Simulation summary

Task: estimate the r2SCAN meta-GGA result for triclinic Au7Sn5 intermetallic (P-1).
Answer: number of electrons in occupied 5d states per Au atom 9.7, centre of gravity of the occupied Au 5d states with respect to the Fermi energy -4.71 eV, number of electrons in occupied 5s states per Sn atom 1.7, centre of gravity of the occupied Sn 5s states with respect to the Fermi energy -6.98 eV, number of electrons in occupied 5p states per Sn atom 2.5 and centre of gravity of the occupied Sn 5p states with respect to the Fermi energy -3.61 eV

Q: What does r2SCAN+rVV10 give for triclinic C12H12Cl2CuN4O10 (P-1)?
A: The number of electrons in occupied 3d states per Cu atom is 9.2, the normalized first moment of the occupied Cu 3d projected density of states about the VBM is -2.05 eV, the number of electrons in occupied 2p states per C atom is 2.6, the normalized first moment of the occupied C 2p projected density of states about the VBM is -5.31 eV, the number of electrons in occupied 2p states per O atom is 4.7 and the normalized first moment of the occupied O 2p projected density of states about the VBM is -3.60 eV.

Q: What does r2SCAN+rVV10 give for AsTeSe (C2/m)?
A: The number of electrons in occupied 4s states per As atom is 1.9, the normalized first moment of the occupied As 4s projected density of states about the VBM is -10.81 eV, the number of electrons in occupied 4p states per As atom is 2.9, the number of electrons in occupied 5s states per Te atom is 1.9, the normalized first moment of the occupied Te 5s projected density of states about the VBM is -11.50 eV and the number of electrons in occupied 5p states per Te atom is 4.0.

Q: What does r2SCAN meta-GGA give for orthorhombic Zr2IrPt5 intermetallic (Pbam)?
A: The number of electrons in occupied 4d states per Zr atom is 2.9, the centre of gravity of the occupied Zr 4d states with respect to the Fermi energy is -3.78 eV, the number of electrons in occupied 5d states per Ir atom is 8.0, the centre of gravity of the occupied Ir 5d states with respect to the Fermi energy is -2.94 eV, the number of electrons in occupied 5d states per Pt atom is 8.9 and the centre of gravity of the occupied Pt 5d states with respect to the Fermi energy is -3.77 eV.

Q: What does r2SCAN+rVV10 give for orthorhombic Tl2InI3 (thallium indium iodide) (Immm)?
A: The number of electrons in occupied 6s states per Tl atom is 2.0, the normalized first moment of the occupied Tl 6s projected density of states about the VBM is -4.73 eV, the number of electrons in occupied 6p states per Tl atom is 0.9, the number of electrons in occupied 5s states per In atom is 1.9, the normalized first moment of the occupied In 5s projected density of states about the VBM is -3.02 eV and the number of electrons in occupied 5p states per In atom is 1.0.

Task: estimate the r2SCAN meta-GGA result for orthorhombic AgO5SeV (Pbcm).
Answer: number of electrons in occupied 2p states per O atom 4.8 and normalized first moment of the occupied O 2p projected density of states about the VBM -3.43 eV

Task: estimate the r2SCAN+rVV10 result for rhombohedral K4CeY3S8 (potassium cerium yttrium sulfide) (R-3m).
Answer: number of electrons in occupied 3p states per S atom 4.9 and normalized first moment of the occupied S 3p projected density of states about the VBM -3.34 eV

Task: estimate the r2SCAN+rVV10 result for monoclinic Cl7Hf3Te (Cm).
Answer: number of electrons in occupied 5d states per Hf atom 2.6, normalized first moment of the occupied Hf 5d projected density of states about the VBM -3.51 eV, number of electrons in occupied 5s states per Te atom 1.8, normalized first moment of the occupied Te 5s projected density of states about the VBM -11.06 eV, number of electrons in occupied 5p states per Te atom 4.3 and normalized first moment of the occupied Te 5p projected density of states about the VBM -2.43 eV

Q: What does r2SCAN meta-GGA give for monoclinic Ti4Ta2Au3C3 (titanium tantalum gold carbide) (C2/c)?
A: The number of electrons in occupied 2p states per C atom is 3.4 and the centre of gravity of the occupied C 2p states with respect to the Fermi energy is -4.01 eV.

Q: What does r2SCAN meta-GGA give for trigonal CsRbCeF6 (cesium rubidium cerium fluoride) (P-31c)?
A: The number of electrons in occupied 5p states per Cs atom is 6.0, the normalized first moment of the occupied Cs 5p projected density of states about the VBM is -4.07 eV, the number of electrons in occupied 4p states per Rb atom is 6.0, the normalized first moment of the occupied Rb 4p projected density of states about the VBM is -6.58 eV, the number of electrons in occupied 5d states per Ce atom is 1.2 and the normalized first moment of the occupied Ce 5d projected density of states about the VBM is -1.54 eV.

Task: estimate the r2SCAN meta-GGA result for hexagonal Zr5AgIn3 intermetallic (P63/mcm).
Answer: number of electrons in occupied 5p states per In atom 2.5 and centre of gravity of the occupied In 5p states with respect to the Fermi energy -1.92 eV

Q: What does r2SCAN+U give for triclinic KO24P7V4 (P-1)?
A: The number of electrons in occupied 2p states per O atom is 5.0 and the normalized first moment of the occupied O 2p projected density of states about the VBM is -4.63 eV.

Q: What does r2SCAN meta-GGA give for trigonal CdSSeZn (P3m1)?
A: The number of electrons in occupied 3p states per S atom is 5.2 and the normalized first moment of the occupied S 3p projected density of states about the VBM is -2.96 eV.

Q: What does r2SCAN meta-GGA give for Sr2Ni3PdAs4 (P-4m2)?
A: The number of electrons in occupied 3d states per Ni atom is 8.9, the centre of gravity of the occupied Ni 3d states with respect to the Fermi energy is -1.87 eV, the number of electrons in occupied 4d states per Pd atom is 9.3, the centre of gravity of the occupied Pd 4d states with respect to the Fermi energy is -3.36 eV, the number of electrons in occupied 4s states per As atom is 1.7 and the centre of gravity of the occupied As 4s states with respect to the Fermi energy is -11.39 eV.

Task: estimate the r2SCAN meta-GGA result for tetragonal LaPtZnGe2 (lanthanum platinum zinc germanide) (P4/nmm).
Answer: number of electrons in occupied 5d states per La atom 2.2, centre of gravity of the occupied La 5d states with respect to the Fermi energy -2.91 eV, number of electrons in occupied 4f states per La atom 0.2, centre of gravity of the occupied La 4f states with respect to the Fermi energy -1.83 eV, number of electrons in occupied 5d states per Pt atom 8.9 and centre of gravity of the occupied Pt 5d states with respect to the Fermi energy -4.19 eV

Q: What does r2SCAN meta-GGA give for AgBi(CO3)2 (C2/c)?
A: The number of electrons in occupied 2p states per C atom is 1.4, the normalized first moment of the occupied C 2p projected density of states about the VBM is -6.72 eV, the number of electrons in occupied 2p states per O atom is 4.8 and the normalized first moment of the occupied O 2p projected density of states about the VBM is -4.05 eV.